Simulation summary

According to r²SCAN, Cs2LiCu5Se6 in Pmn21, orthorhombic has a bulk modulus of 51 GPa.